- Ba2CdB6O12 in R-3: DFT (r2SCAN) ratio of bulk modulus to shear modulus 2.38, longitudinal sound velocity 4.84 km s⁻¹, shear-wave speed cs 2.51 km s⁻¹, average sound velocity 2.81 km s⁻¹, Debye temperature 364 K, κ_min 1.0 W/(m·K)
- YCo2Al2B in P4/mmm, #123: DFT (r2SCAN) (remark: metallic, and in good metals electrons carry most of the heat) ratio of bulk modulus to shear modulus 1.42, longitudinal sound velocity 7.03 km s⁻¹, shear-wave speed cs 4.24 km s⁻¹, average sound velocity 4.68 km s⁻¹, Debye temperature 577 K, κ_min 1.5 W/(m·K)
- Zr2IrAl8 in P4/mmm: DFT (r2SCAN) elastic stiffness C11 227 GPa, elastic stiffness C12 56.3 GPa, elastic stiffness C13 70.9 GPa, elastic stiffness C33 228 GPa, elastic stiffness C44 78.8 GPa, elastic stiffness C66 64.0 GPa
- Cs3FeO3 in P21/c, #14: r2SCAN+U mean Bader charge on cesium atoms 0.80 e, mean Bader charge on iron atoms 1.68 e, mean Bader charge on oxygen atoms -1.36 e
- NbCuGe in P4/nmm, #129: DFT (r2SCAN) reflectivity (450 nm) 51 %, reflectivity (550 nm) 48 %, reflectivity (633 nm) 53 %, reflectivity (650 nm) 54 %
- Na2TlSbBr6 in R3, #146: r2SCAN+rVV10 shifted to the HSE06 gap ordinary refractive index at 589 nm 2.22, c-axis refractive index at 589 nm 2.21
- RhIrAsO6 in P-31c: hybrid DFT (HSE06) calculated spin-resolved band gap (one channel) 2.11 eV
- AcOI in P4/nmm, #129: r2SCAN+rVV10 distance between the nearest actinium and oxygen atoms 2.48 Å, distance between the nearest actinium and iodine atoms 3.56 Å
- Zr4Nb2Ge3C3 in C2/c: DFT (r2SCAN) ΔEf -0.81 eV atom⁻¹
- GdRhSi3 in I4mm, #107: DFT (r2SCAN) mean Bader charge on gadolinium atoms 1.61 e, mean Bader charge on rhodium atoms -1.69 e, mean Bader charge on silicon atoms 0.03 e
- Bi6GeSe10 in R-3m, #166: r2SCAN+rVV10 shifted to the HSE06 gap calculated onset–gap separation (E_onset − E_gap) 0.45 eV, direct-transition absorption onset at α = 10 × 10⁴ cm⁻¹ 1.74 eV, coefficient of direct absorption for 589 nm light 29 per μm, maximum theoretical PV efficiency for a 0.5-micrometer-thick absorber (direct absorption only) 20.6 %
- Yb6Cu16Al7 in Fm-3m: DFT (r2SCAN) distance between the nearest copper and aluminum atoms 2.50 Å, distance between the nearest ytterbium and copper atoms 2.92 Å
- Rb2TlCaBr5 in P4/mmm, #123: r2SCAN+rVV10 density of states effective mass for electrons 2.1 m₀, electron effective density of states (Nc) at 300 K 7.8e+19 cm⁻³, energy separation to the next conduction band 0.99 eV, mh* 1.4 m₀, hole density-of-states effective mass 2.0 m₀, hole effective density of states (Nv) at 300 K 7.2e+19 cm⁻³
- Mg2NbN3 in C2/m, #12: DFT (r2SCAN) b-axis hole mass mh,b 0.59 m₀, effective hole mass along a direction 3° from the a axis 0.63 m₀, hole effective mass at 3° from the c* axis 1.8 m₀
- Rb2ThF7 in C2/c, #15: DFT (r2SCAN) saturation magnetization 0.069 T
- LaGaO2S in P4mm: DFT (r2SCAN) conduction-band effective mass parallel to the ab plane 0.28 m₀, effective mass of electrons along the crystallographic c axis 0.21 m₀
- Ru2Ir3Zn in P4/mmm, #123: DFT (r2SCAN) elastic stiffness C11 620 GPa, elastic stiffness C12 110 GPa, elastic stiffness C13 194 GPa, elastic stiffness C33 419 GPa, elastic stiffness C44 152 GPa, elastic stiffness C66 158 GPa
- CrFe7 in Fm-3m, #225: DFT (r2SCAN) σ_abs/V for a small spherical nanoparticle in water at λ = 400–700 nm 15 μm²/μm³, σ_abs/V for a small spherical nanoparticle in water at λ = 700–1350 nm 4.1 μm²/μm³
- Ti(SO4)2·2H2O in P21/c, #14: r2SCAN+rVV10 shifted to the HSE06 gap direct-transition absorption onset at α = 1 × 10⁴ cm⁻¹ 4.17 eV, calculated onset–gap separation (E_onset − E_gap) 0.05 eV, direct-transition absorption onset at α = 10 × 10⁴ cm⁻¹ 4.37 eV, coefficient of direct absorption for 589 nm light 0.00 per μm, maximum theoretical PV efficiency for a 0.5-micrometer-thick absorber (direct absorption only) 0.0 %
- YRh3Ga2 in P6/mmm, #191: DFT (r2SCAN) modulus of elasticity in shear 81.4 GPa, elastic modulus (E) 209 GPa, transverse contraction ratio 0.29, density ρ 8.83 g/cm^3, bulk modulus (K) 160 GPa, universal anisotropy factor AU 0.06
- C15H8O7S in P-1, #2: r2SCAN+rVV10 mean Bader charge on carbon atoms 0.26 e, mean Bader charge on hydrogen atoms 0.09 e, mean Bader charge on oxygen atoms -1.24 e, mean Bader charge on sulfur atoms 3.95 e
- MnSnMoO6 in P42nm, #102: r2SCAN with spin–orbit coupling Mn orbital moment for magnetization along the c axis -0.018 Bohr magnetons, Mo orbital moment for magnetization along the c axis -0.035 Bohr magnetons, local orbital moment on Mn for spin quantisation along the a axis -0.010 Bohr magnetons, local orbital moment on Mo for spin quantisation along the a axis -0.032 Bohr magnetons
- Ba8Ag5Au in I-4, #82: DFT (r2SCAN) elastic stiffness C11 36.8 GPa, elastic stiffness C12 11.1 GPa, elastic stiffness C13 10.5 GPa, elastic stiffness C33 36.0 GPa, elastic stiffness C44 2.3 GPa, elastic stiffness C66 4.2 GPa
- Y2MnIr3 in P63/mmc, #194: DFT (r2SCAN) ⟨V_Bader⟩(Y) 14.2 Å³, ⟨V_Bader⟩(Mn) 12.2 Å³, ⟨V_Bader⟩(Ir) 22.1 Å³
- MgTi2O5 in C2/c, #15: hybrid DFT (HSE06) calculated bandgap energy 4.35 eV; vs measured: MgTi2O5 (Cmcm): band gap 3.6 eV (298 K)
- Ba6ZnMn2Cl6F12 in P-3, #147: r2SCAN+U occupation n_5p per Ba atom 6.0, occupied Ba 5p band center relative to the valence band maximum -10.74 eV, occupation n_3d per Zn atom 10, occupied Zn 3d band center relative to the valence band maximum -5.76 eV, occupation n_3d per Mn atom 5.1, occupied Mn 3d band center relative to the valence band maximum -1.47 eV
- CsK2Mn(PO4)2 in C2/m, #12: r2SCAN+U highest spin moment in any atom-centred sphere 3.42 Bohr magnetons
- VMn3P4 in Pm, #6: DFT (r2SCAN) highest spin moment in any atom-centred sphere 2.73 Bohr magnetons
- PrPd2O4 in I41/a: DFT (r2SCAN) plasma frequency 2.20 eV, √⟨v_F²⟩ 1.95 ×10⁵ m/s, ρλ 25.5 ×10⁻¹⁶ Ω m², ωp,min 0.56 eV, ωp,max 2.67 eV, resistivity–mean free path product along the best axis 17.8 ×10⁻¹⁶ Ω m²
- Rh6IrPd in C2/m, #12: DFT (r2SCAN) calculated bandgap energy 0.00 eV
- ZrZn2 in P63/mmc, #194: DFT (r2SCAN) mean ε2 over 800–2500 nm (interband only, no Drude term) 37
- LiCoCl3 in P21/m, #11: hybrid DFT (HSE06) calculated minimum direct band gap 4.55 eV